Simulation summary

formula & space group & system & theory & remark & result & measured \\
\hline
CaMgMn3O8 & Cm & - & revPBE & doubtful & average electron effective mass 2.21 m₀ & - \\
rhombohedral TaNb2C3 & R32 & - & AM05 & - & atomic volume 11 Å³ per atom & - \\
dolomite-type SrB2SnO6 & R-3 & bismuth substituting for tin (Bi_Sn), 1 out of 4 & r²SCAN & - & net spin magnetization integrated over the cell 1 μB; highest spin moment of any atom 0.130 μB & - \\
triclinic GaAl2PSbAs & P1 & - & r2SCAN+rVV10 & doubtful & average electron effective mass 0.35 m₀ & - \\
orthorhombic Hf2NbN3(001) slab & Cmcm & film 6.7 angstroms in thickness & GGA-PBEsol & - & vacuum work function 2.5 eV & - \\
InAl2N3 & P3m1 & neutral Al vacancy (site 3 of 4), 48-atom cell & GGA-PBEsol & doubtful: the moment doesn't fit the electron count, so bands are partly filled on this k-mesh & net spin magnetization integrated over the cell 1.995 μB; highest spin moment of any atom 0.395 μB & - \\
orthorhombic MnFe2Ni3(110) slab & Pmmm & film 8.1 angstroms in thickness & r²SCAN & - & vacuum work function 4.8 eV & - \\
AlCl3 & C2/m & sheet, 2 layers & r2SCAN+D4 & - & directionally averaged hole effective mass (harmonic mean) 1.834 m₀ & - \\
hexagonal ordered Mg0.5Zn0.5O(11-20) slab & P-6m2 & film 5.3 angstroms in thickness & GGA-PBE & - & ionisation energy 4.9 eV & - \\
hexagonal NaAuSe & P6_3/mmc & - & PET-OMAD-S (machine-learned potential) & - & atomic volume 23 Å³ per atom & - \\
tetragonal Ti4CN3 & P4/mmm & - & PET-OMat-S (machine-learned potential) & - & frequency of the lowest Γ-point optical mode (negative values denote imaginary frequencies) 196.8 1/cm & - \\
orthorhombic GaAl2P2As(010) slab & Imm2 & film 17.8 angstroms in thickness & r²SCAN & - & ionisation energy 5.6 eV & - \\
monoclinic Ge6Si & C2/m & neutral germanium vacancy defect (Vac_Ge) (site 2 of 6), 56-atom supercell, Ge-rich conditions & GGA-PBE & doubtful & E_form 2.0 eV & - \\
orthorhombic MgHf2O5(001) slab & Cmcm & film 15.7 angstroms in thickness & GGA-PBE & - & average nearest-neighbor distance 1.986 Å; separation of the film's two opposite outermost atomic planes 14.67 Å; shortest interatomic distance d_min 1.843 Å & - \\
cubic Hf3InN4 & Pm-3m & neutral antisite indium on the hafnium sublattice (In_Hf), 64-atom simulation cell & GGA-PBEsol & - & average outward movement of the atoms coordinating the defect site 0.025 Å; maximum host-atom displacement 0.086 Å & - \\
zincblende SnC(110) slab & - & H-terminated 9.0 Å slab & HSE06@PBE & - & ionisation energy 5.0 eV & - \\
monoclinic NiCuSe2S2(110) slab & P2/m & film 8.7 angstroms in thickness & GGA-PBEsol & - & vacuum work function 5.0 eV & - \\
rhombohedral ordered Sn0.25Si0.75C & R3m & - & GGA-PBE & - & c13 56.67 GPa; c33 455.1 GPa; c44 121.2 GPa; Poisson's ratio ν_H in the Hill approximation 0.189; Vickers hardness (empirical model) 21.55 GPa; aggregate compressional wave velocity V_P 9.217 km s⁻¹ & - \\
nickeline (NiAs) & P6_3/mmc & (11-20)-oriented surface, film 11.0 angstroms in thickness & GGA-PBE & - & calculated bandgap 0.0 eV & bulk NiAs (niccolite, P63/mmc): band gap = 0 eV (metallic, no gap) \\
monoclinic NbAs2(100) slab & C2/m & film 8.1 angstroms in thickness & GGA-PBEsol & - & average nearest-neighbor distance 2.613 Å; separation of the film's two opposite outermost atomic planes 6.356 Å; shortest interatomic distance d_min 2.566 Å & - \\
tetragonal ordered Zr0.75Ti0.25O2 & I-42m & neutral zirconium vacancy defect (Vac_Zr) (8-fold site), supercell size: 24 atoms, reference: pure elements & GGA-PBEsol & - & E_form 16.7 eV & - \\
monoclinic ordered PbS0.8Se0.2(010) slab & C2/m & film 8.6 angstroms in thickness & rSCAN & doubtful: it includes the strain energy of another functional's geometry & E_surf 0.3 J m-2 & - \\
monoclinic ordered Si0.5Ge2.5N4 & Pm & neutral nitrogen vacancy defect (Vac_N) (site 2 of 8), 28-atom simulation cell & PBE+D3(BJ) & - & net spin magnetization integrated over the cell 0.996 μB; highest spin moment of any atom 0.254 μB & - \\
cubic ordered In0.25Ga0.75Sb & P-43m & cadmium substituting for indium (Cd_In), 1 out of 4 & r²SCAN & - & a 6.235 Å; ⟨d⟩ from the doped site to its 4 NNs 2.754 Å; relative variation of the volume per atom -0.383 % & - \\
NbSi3C4 & R3m & (11-20) surface, 7.8 Å film & r2SCAN+rVV10 & - & vacuum work function 4.4 eV & - \\
tetragonal ZrTi2Ga4 & I4/mmm & niobium substituting for zirconium (Nb_Zr), 1 out of 4 & GGA-PBEsol & - & a 6.466 Å; c 5.368 Å; ⟨d⟩ from the doped site to its 4 NNs 2.732 Å; relative variation of the volume per atom -1.038 % & - \\
HfTi2N3 & P-3m1 & (10-10) surface, 7.9 Å film & GGA-PBEsol & - & average nearest-neighbor distance 2.018 Å; separation of the film's two opposite outermost atomic planes 6.753 Å; shortest interatomic distance d_min 1.942 Å & - \\
cubic Lu3ScAu4Sn4 & P-43m & - & r2SCAN+rVV10 & - & polycrystalline transverse sound velocity 2.156 km s⁻¹; θ_D from elastic constants 250.6 K & - \\
trigonal ordered Ga0.5Al0.5Sb(11-20) slab & P3m1 & film 11.0 angstroms in thickness & PET-OMat-S (machine-learned potential) & - & E_surf 0.4 J m-2 & - \\
hexagonal NaAg2 & P6/mmm & copper substituting for silver (Cu_Ag), 1 out of 18 & GGA-PBEsol & - & a 4.828 Å; c 2.797 Å; ⟨d⟩ from the doped site to its 11 NNs 2.926 Å; relative variation of the volume per atom -1.280 % & - \\
monoclinic ordered Hf0.5Ti0.5O2(001) slab & C2/m & film 7.2 angstroms in thickness & GGA-PBEsol & - & calculated minimum vertical band gap 3.067 eV & - \\
orthorhombic Sr2Ca2SiGe & Pmn2_1 & - & GGA-PBEsol & - & average electron effective mass 0.20 m₀ & - \\